According to r2SCAN+U, CaAg₂CoF₆ [No. 14] has a C44 of 21.4 GPa, a C55 of 17.1 GPa, a C66 of 29.9 GPa, a C15 of 0.7 GPa, a C25 of 2.6 GPa and a C35 of -3.7 GPa.

At the r2SCAN+rVV10 level, CuMnInTe₃ [No. 8] shows a n(Cu 3d) per atom summed over filled states of 9.8, a DOS-weighted average of E − E_VBM over occupied Cu 3d states of -1.97 eV, a n(Mn 3d) per atom summed over filled states of 5.4, a DOS-weighted average of E − E_VBM over occupied Mn 3d states of -3.42 eV, a n(In 5s) per atom summed over filled states of 1.2 and a DOS-weighted average of E − E_VBM over occupied In 5s states of -6.37 eV.